Calculations on AlMo$_2$Nb in Ama2 with PET-MAD-S 1.6 (machine-learned potential) yield a formation energy from the elements of -0.26 eV/atom.
Calculations on Y3InPN3 in P4/mmm with DFT-r2SCAN yield a formation energy from the elements of -1.19 eV/atom.
Calculations on SnGe$_4$STe$_4$ in Cm with PET-OMat-S (machine-learned potential) yield a formation energy from the elements of -0.15 eV/atom.
With SevenNet-l3i5 (machine-learned potential), we obtain for Co$_2$VMnLi$_4$P$_4$ in I-42m a formation energy from the elements of -0.67 eV/atom.
Calculations on Ge$_3$Si$_3$N$_8$ in R3 with PBE+D3(BJ) (remark: doubtful: it includes the strain energy of another functional's geometry) yield a formation energy from the elements of -0.53 eV/atom.
Calculations on Sn3CdZnSe5 in Cm with AM05 (remark: doubtful: it includes the strain energy of another functional's geometry) yield a formation energy from the elements of -0.43 eV/atom.
Calculations on a sheet of BiSb3Se2Te4 in Cm (1 layer) with PBE+D3(BJ) yield a formation energy from the elements of -0.14 eV/atom.
With DFT-PBE, we obtain for InAgAsI in R3m (remark: doubtful: it includes the strain energy of another functional's geometry) a formation energy from the elements of -0.21 eV/atom.
Calculations on MoW$_3$S$_5$Te$_2$Se in Pm with SevenNet-0 (machine-learned potential) (remark: doubtful: it includes the strain energy of another functional's geometry) yield a formation energy from the elements of -0.67 eV/atom.
With PBE+D3(BJ), we obtain for a sheet of I-Cu2WS4 in I-42m (1 layer) a formation energy from the elements of -0.35 eV/atom.
Calculations on Bi$_2$Nb$_3$Ti$_3$ in R32 with SevenNet-0 (machine-learned potential) yield a formation energy from the elements of -0.06 eV/atom.
As measured, W2C (P-3m1) has a formation enthalpy of -26.4 kJ/mol (298 K). With DFT-PBEsol, we obtain for W2C in Pbcn a formation energy from the elements of -0.10 eV/atom.